Computed values

* Nb4O5 (Cmmm): DFT-r2SCAN formation energy from the elements -2.39 eV/atom
* MnCoGe (Pnma, No. 62): DFT-r2SCAN formation energy from the elements -0.22 eV/atom
* TaTe4 (P4/mcc, No. 124): DFT-PBEsol formation energy from the elements -0.27 eV/atom
* CdGa4As4S (R3m, No. 160): r2SCAN+rVV10 formation energy from the elements -0.50 eV/atom
* Ti3NbIn2N2 (P3m1, No. 156): DFT-r2SCAN formation energy from the elements -1.09 eV/atom
* CaTiGeO5 (C2/c, No. 15): DFT-HSE06 formation energy from the elements -2.73 eV/atom
* CeCu2Si (Cmcm, No. 63): DFT-r2SCAN formation energy from the elements -0.43 eV/atom
* Cs3AuGe4 (Pmmn): r2SCAN+rVV10 formation energy from the elements -0.34 eV/atom
* cubic perovskite SrTiO3: r2SCAN+rVV10 formation energy from the elements -3.53 eV/atom [experimental value: formation enthalpy -1672.4 kJ/mol (298 K)]
* Pt5Ge2 (C2/c): DFT-r2SCAN formation energy from the elements -0.36 eV/atom
* CuIn2PS2 (Cm): DFT-HSE06 formation energy from the elements -0.51 eV/atom
* CrNiB (Pnma, No. 62), spin polarization neglected: DFT-r2SCAN formation energy from the elements -0.20 eV/atom
* Zr3Al3C5 (P63/mmc, No. 194): DFT-r2SCAN formation energy from the elements -0.69 eV/atom
* AgMg2InS4 (Cm, No. 8): r2SCAN+rVV10 formation energy from the elements -1.08 eV/atom
* Zr7VMo8O32 (C2, No. 5): r2SCAN+U formation energy from the elements -2.80 eV/atom
* Ag2ZnSnSe3S (Cm, No. 8): HSE06+D3 formation energy from the elements -0.41 eV/atom